{"compound": "ordered Mg0.5Zn0.5Se", "space_group": "P6_3mc", "system": "ε_biax = +1.2% in the (0001) plane", "method": "LDA", "E_strain [meV atom⁻¹]": 2.046, "mean biaxial stress (tension positive) [GPa]": 1.218}